Computed values

Calculations on P2O5 [C2/c] with G0W0@r2SCAN yield a lowest direct QP gap from one-shot GW starting from r2SCAN of 8.43 eV and an energy difference between the lowest direct and fundamental quasiparticle gaps (G₀W₀, r²SCAN starting point) of 0.07 eV.
Calculations on W2Te2SeS [P21/c] (start: r²SCAN) with G0W0@r2SCAN yield a lowest direct QP gap from one-shot GW starting from r2SCAN of 1.38 eV and an energy difference between the lowest direct and fundamental quasiparticle gaps (G₀W₀, r²SCAN starting point) of 0.19 eV.